Within r2SCAN molecular dynamics, the recoil ejection of ZnF from the surface of initially bare wurtzite ZnO(10-10), then modified (O replaced by 2 F: 0.7 per nm²) (kick along the outward normal to the group ZnF as a whole with ligands that it shared with its neighbours, which has 2 Zn-O, 1 Zn-F and 1 F-Zn bonds to the surface and whose Zn lies 1.36 Å below the highest atom, 1.34 nm² cell at 0 K, one trajectory after a recoil of 8.314 eV) is found to have a kinetic energy of the ZnF along the normal (at 13.54 fs) of 7.13 eV, a kinetic energy of the ZnF along the normal (at 24.92 fs) of 5.55 eV, a kinetic energy of the ZnF along the normal (at 40.88 fs) of 3.71 eV, a kinetic energy of the ZnF along the normal (at 62.09 fs) of 2.01 eV, a kinetic energy of the ZnF along the normal (at 88.87 fs) of 0.97 eV and a kinetic energy of the ZnF along the normal (at 124.86 fs) of 0.73 eV.